Calculated properties

With DD-PBE0 on HSE06 geometries, we obtain for a N dopant on an O site complexed with a missing O atom in rutile GeO<sub>2</sub> (charge +2, spin 1/2, about C2v symmetry, nucleus: Ge with 5 O at 1.85 to 1.87 Å and 1 N at 2.11 Å, 2.11 Å from the atom with the most spin) a C<sub>Q</sub>(⁷³Ge) of 20.6 MHz and an atomic spin population (Voronoi partitioning) of -0.006 electrons.